DFT results

compound	space group	system	method	volume [Å³/atom]
lanthanum cobalt nickel oxide (La2CoNiO6)	R-3, rhombohedral	-	HSE06 hybrid DFT	11
sodium magnesium aluminum sulfide (NaMg2AlS4)	I-42m, tetragonal	-	vdW-DF3-opt2	23
PtAu3	P-6m2	-	optPBE-vdW	18
Ba-Al-Sn compound Ba2Al7Sn	P-4m2, tetragonal	-	HSE06 hybrid DFT	24
gold aluminum selenide (AuAlSe2)	R-3m, rhombohedral	-	HSE06 hybrid DFT	23
Sr-Ni compound SrNi	P63/mmc, hexagonal	-	r2SCAN meta-GGA	25
rubidium thallium lead chloride (RbTlPb2Cl6)	R3, rhombohedral	-	PET-OMAD-S (machine-learned potential)	33
Cd2HgZnSe3S	Pmm2, orthorhombic	+2.4% biaxial strain in the (001) plane	SCAN+rVV10	26
CdZn2STe2	I-4m2, tetragonal	-	DFT-LDA	26
CsKSeS	P3m1	-	SCAN	38
In2AlGaTe3Se	Cm	-	PET-MAD-S 1.6 (machine-learned potential)	31
Sr-Ca-Ag-In compound SrCaAg3In	Cm, monoclinic	-	HSE06 hybrid DFT	26